{"compound": "monoclinic Se11Te", "space_group": "C2, monoclinic", "method": "r2SCAN+rVV10", "cell volume per atom [Å3/atom]": 27.5}
{"compound": "monoclinic Ag3CsS2", "space_group": "C2/m, monoclinic", "system": "(100) surface, 14.6 Å slab", "method": "DFT (PBEsol)", "surface formation energy [J/m²]": 0.48}
{"compound": "rhombohedral AlInO3", "space_group": "R32, rhombohedral", "system": "neutral Al_{In}, calculated in a cell of 40 atoms", "method": "DFT (PBE)", "mean outward NN displacement Δr around the defect [Å]": -0.179, "largest displacement magnitude among host-lattice atoms [Å]": 0.259}
{"compound": "trigonal Al6NP5", "space_group": "P31m, trigonal", "method": "HSE06@PBE", "calculated widest DOS gap near the Fermi level EF [eV]": 2.325, "calculated gap between the highest occupied and lowest unoccupied levels [eV]": 2.325}
{"compound": "ScInAlN3", "space_group": "P3m1", "system": "neutral N vacancy (next to 3 Al and 3 In), 24-atom cell, from the pure elements", "method": "PET-OMat-S (machine-learned potential)", "formation enthalpy [eV]": 2.20}
{"compound": "monoclinic Al2InN6Sc3", "space_group": "C2, monoclinic", "system": "neutral V_{Al} (site 2 of 2), 36-atom host supercell, chemical potentials taken from the elemental phases", "method": "DFT (PBEsol)", "remark": "doubtful", "formation enthalpy [eV]": 7.78}
{"compound": "trigonal Al3In3N4P2", "space_group": "P3m1, trigonal", "method": "rSCAN", "mean density of states in a window of roughly ±0.4 eV centred on EF [states/eV per atom]": 0.064}
{"compound": "orthorhombic AgNO2", "space_group": "Imm2, orthorhombic", "system": "2D form, number of layers: 1", "method": "r2SCAN+D4", "CBM depth below vacuum [eV]": 5.11}
{"compound": "MnP-type NiSi", "system": "(100) surface, 7.7 Å slab", "measured": "NiSi (Pnma): work function 4.7 eV", "method": "DFT (PBE)", "vacuum work function [eV]": 4.63}
{"compound": "orthorhombic MgPbS2", "space_group": "Pmmn, orthorhombic", "system": "(010) surface, 11.4 Å slab", "method": "DFT (PBE)", "calculated minimum direct band gap [eV]": 1.984}
{"compound": "rhombohedral C2SiW", "space_group": "R3m, rhombohedral", "system": "(11-20) surface, 6.2 Å slab", "method": "DFT (PBEsol)", "VBM depth below vacuum [eV]": 4.78}
{"compound": "hexagonal InGaO3", "space_group": "P63/mmc", "measured": "InGaO3 (β-Ga2O3 type, C2/m): band gap 3.3 eV (approximate)", "method": "HSE06@PBE", "calculated Eg [eV]": 3.15}
{"compound": "IrMn3", "system": "(0001)-oriented slab, slab thickness of about 8 Å", "method": "DFT (LDA)", "a [Å]": 5.070, "mean NN distance [Å]": 2.332, "thickness between the outermost atoms [Å]": 5.931}
{"compound": "monoclinic HfO2", "system": "La_{Hf}, 1 of 8 replaced", "measured": "undoped HfO2 (monoclinic, P21/c): band gap 5.7 eV", "method": "DFT (PBEsol)", "calculated widest DOS gap near the Fermi level EF [eV]": 4.082, "calculated gap between the highest occupied and lowest unoccupied levels [eV]": 0.000}
{"compound": "Re", "space_group": "P63/mmc", "system": "(10-10) surface, 9.6 Å film", "method": "DFT (PBE)", "surface formation energy [J/m²]": 2.89}
{"compound": "rhombohedral ordered Ga0.5Al0.5P", "space_group": "R3m, rhombohedral", "system": "neutral V_{Al}, 28-atom host supercell, chemical potentials taken from the elemental phases", "method": "PET-OMat-S (machine-learned potential)", "formation enthalpy [eV]": 2.85}
{"compound": "monoclinic ordered MoS1.5Se0.5", "space_group": "Pm, monoclinic", "method": "DFT (LDA)", "remark": "doubtful: it includes the strain energy of another functional's geometry", "formation energy per atom [eV per atom]": -1.00}
{"compound": "rhombohedral LaLu3O14Zr4", "space_group": "R-3m, rhombohedral", "method": "DFT (PBE)", "remark": "doubtful: it includes the strain energy of another functional's geometry", "formation energy per atom [eV per atom]": -3.44}
{"compound": "orthorhombic Ge2N2O", "space_group": "Cmc21, orthorhombic", "system": "(010) surface, 8.8 Å slab", "method": "DFT (PBE)", "surface formation energy [J/m²]": 1.45}
{"compound": "tetragonal Ru2TaTi", "space_group": "P4/mmm, tetragonal", "system": "neutral Ta_{Ru}, calculated in a cell of 32 atoms", "method": "DFT (PBE)", "remark": "doubtful", "mean density of states in a window of roughly ±0.4 eV centred on EF [states/eV per atom]": 0.595}
{"compound": "tetragonal ordered Si0.5Ge0.5", "space_group": "I-4m2, tetragonal", "method": "DFT (r2SCAN)", "calculated minimum direct band gap [eV]": 0.745}
{"compound": "LaNiBN", "space_group": "P4/nmm", "system": "Fe substituting for Ni, 1 in 8", "method": "DFT (r2SCAN)", "mean density of states in a window of roughly ±0.4 eV centred on EF [states/eV per atom]": 0.369}
{"compound": "SiGe3S4Se4", "space_group": "P1", "method": "DFT (PBEsol)", "remark": "doubtful: it includes the strain energy of another functional's geometry", "formation energy per atom [eV per atom]": -0.33}
{"compound": "orthorhombic GeRh", "space_group": "Pnma, orthorhombic", "system": "(001) surface, 6.5 Å slab", "method": "PW91", "remark": "doubtful: it includes the strain energy of another functional's geometry", "surface formation energy [J/m²]": 1.51}